Simulation summary

| Formula | Symmetry | System | Functional | Reciprocal of the direction-averaged inverse hole effective mass [m_e] | ΔE vs. the undeformed cell [meV per atom] | Average in-plane stress (tensile positive) [GPa] |
|---|---|---|---|---|---|---|
| rhombohedral BiAlO3 | #160 | (0001) biaxial strain, ε = -2% | GGA-PBE | 1.411 | 11.20 | -7.676 |